Simulation summary

formula	case	functional	remark	A_iso(¹³C) [MHz]	b(¹³C) (where A∥ = a + 2b) [MHz]	site spin magnetisation (Voronoi-cell integration) [electrons]
4H-SiC	v_Si–F_i complex, 4H polytype, charge 0, spin 3/2, on the hexagonal site of Si, about Cs symmetry, nucleus: C with 4 Si at 1.88 to 1.89 Å, 2.87 Å from the atom with the most spin, mean of 2 alike	PBEsol on HSE06 geometries	a state with opposed spins is lower; not HSE06's ground state	4.51	1.53	0.043